DFT results

orthorhombic Sr3Li4P4 [Immm, no. 71]; r2SCAN+rVV10; rigidity modulus 41 GPa; Young's modulus (Y) 97 GPa
orthorhombic PdY3 [Pnma, no. 62]; r2SCAN meta-GGA; enthalpy of formation -0.5 eV/atom